| Formula | Symmetry | Case | Functional | Remark | Result |
|---|---|---|---|---|---|
| gaseous SiMe3(Me-amd) | - | name: (N,N'-dimethylacetamidinato)trimethylsilane | binary-encounter-Bethe (BEB) theory on G0W0 levels//ωB97X-D3(BJ) | not checked against measurements | electron impact energy at maximum σ_ion 72 eV |
| RuTi | No. 221 | tantalum diffusion by exchange with a vacancy, on Ti's site, paired with a vacancy of Ti | r2SCAN | not checked against measurements | solute–vacancy binding energy (positive = attractive) 0.22 eV |
| low-density a-InGaZnO₄ (ρ = 5.53 g/cm³) | - | O atom (of a hydroxyl; neighbours Ga at 1.90 Å (which has 5 O), Zn at 2.10 Å (4 O), Zn at 2.13 Å (4 O); H at 0.993 Å; 0.99 Å from the defect) at interstitial H (charge +1; as a hydroxyl; nearest metals Ga at 2.3 Å, Zn at 2.4 Å, Zn at 2.5 Å, Zn at 2.5 Å and Ga at 2.9 Å), 1 eV broadening, energy scale calibrated to ZnO's measured peak | r2SCAN with half a core hole | such values missed their lab check; a learned potential made the glass | O K-edge onset energy (σ = 0.25 Mb) 534.95 eV; centroid energy of the O K-edge absorption spectrum between 528 and 548 eV 540.33 eV; O K-edge absorption peak energy (single peak) 539.2 eV |
| dissociation of adsorbed SiCl₄ into adsorbed SiCl₃ and adsorbed Cl on the Si-terminated (111) surface of NiSi₂ precovered with 5.2 Cl per nm² | - | 1.15 nm² cell | rev-vdW-DF2 | this method missed its lab check on clean surfaces' barriers; it binds differently on the clean surface | transition-state destabilisation relative to the clean surface, both energies referenced to the gas (positive = less stable) 0.55 eV |
| As at the coincidence-site interface formed by joining Cu(111) to Ru(0001) | - | substituting on the most open Cu site, one solute atom per 0.72 nm², matched at 13:12 surface cells, rotated by 16.1°, Ru strained by -2.7% and -2.7% | r2SCAN | not checked against measurements; an idealized interface, with no sites tried inside the Ru | solute segregation energy, referenced to a substitutional site in bulk Cu (negative values favour segregation) -0.42 eV |
| baddeleyite (O₂Zr) | - | interstitial manganese (Mnᵢ) diffusion, path: the lowest for long-range travel along one line, charge +2 | r2SCAN | a change of spin could lower the barrier; a rival form or path lies close; not checked against measurements | pressure derivative of the migration barrier, dE_m/dP 5.0 Å3 |
| the reaction NH3* → NH2* + H* on Mo(321) precovered with 3.0 (CH3)3CN per nm² | - | 1.67 nm² cell | r2SCAN+rVV10//rev-vdW-DF2 | the same calculation in rev-vdW-DF2 missed its lab check on clean surfaces' barriers; the layer has a lower arrangement that the search missed; counts from the reactant's rearranged layer; the top may be too high, as its layer is in a higher form than the reactant's; the search may have missed a lower arrangement of the layer; any barrier to entering the layer is left out | saddle-point energy with respect to the gaseous reactant -0.40 eV |
| amorphous InGaZnO_x (In/Ga/Zn molar ratio 2/3/1) | - | O atom (neighbours Ga at 1.82 Å (which has 4 O), In at 2.05 Å (5 O), In at 2.15 Å (6 O); 1.91 Å from the defect) at an O vacancy (charge +2; the missing O was bonded to 2 In, 1 Ga and 1 Zn; nearest metals In at 2.3 Å, In at 2.6 Å, Zn at 2.7 Å, Ga at 2.7 Å and In at 3.4 Å) | HSE06 ΔSCF on r2SCAN geometries | not checked against measurements; a learned potential made the glass; without the cell's charged background, about 0.2 eV higher per unit of positive charge | core-electron binding energy shift ΔCEBE of O 1s from the O mean in the defect-free film 0.84 eV |
| the reaction WH2Cp2(g) + 5 HCHO(g) → W(s) + 5 C2H2(g) + 5 CO(g) + 6 H2(g) | - | - | ωB97M-V with measured sublimation enthalpies | this method missed its lab check | 298 K reaction enthalpy 9.34 eV |
| α-Al₂O₃ | - | point defect Niᵢ, net spin 2 μB at charge +2 and 1 μB at charge +1 | DD-r2SCAN | such values missed their lab check | FWHM at 0 K of the luminescence from electron capture by a centre of charge +2 0.86 eV; emission linewidth at 0 K for hole capture by the +1 charge state 0.84 eV |
| gaseous SeH(tBu) | - | name: (tert-butyl)hydridoselenium | G0W0@ωB97X-D3(BJ)//ωB97X-D3(BJ) | - | EB of occupied level 7 (numbered from the HOMO, degenerate levels grouped) 15.4 eV; EB of occupied level 8 (numbered from the HOMO, degenerate levels grouped) 15.8 eV; EB of occupied level 9 (numbered from the HOMO, degenerate levels grouped) 18.1 eV |
| elementary step Al(CH₃CH(CH₂)CH₃)2Br(ads) → Al(CH₃CH(CH₂)CH₃)2(ads) + Br(ads) on ZrAl₃(110) (D0₂₃ structure, Al termination) | - | - | rev-vdW-DF2 | this method missed its lab check; a lower path, on which other bonds change too, may exist | energy barrier for the surface reaction from the adsorbed initial state 0.18 eV; saddle-point energy with respect to the gaseous reactant -1.56 eV |